Simulation summary

crystal, symmetry, functional, average QTAIM charge of V [e], average QTAIM charge of Ni [e], average QTAIM charge of Pt [e]
monoclinic VNi3Pt, No. 8, DFT (r2SCAN), 1.25, -0.09, -0.97